When the recoil ejection of HfBr from the surface of hydroxylated monoclinic HfO2(-111), with 2.3 terminal OH and 2.3 bridging OH per nm², then modified (OH replaced by Br: 3.1 per nm²) (kick along the outward normal to the group HfBr as a whole with ligands that it shared with its neighbours, which has 5 Hf-O, 1 Hf-Br and 1 Br-Hf bonds to the surface and whose Hf lies 2.05 Å below the highest atom, 1.31 nm² cell at 0 K) is calculated with r2SCAN molecular dynamics (remark: not checked against measurements), the outward translational energy of desorbed HfBr2O (estimated, 23.82 eV recoil) is 0.75 eV, the outward translational energy of desorbed HfBr2O (estimated, 25.54 eV recoil) is 2.39 eV and the outward translational energy of desorbed HfBr2O (estimated, 29.76 eV recoil) is 5.95 eV.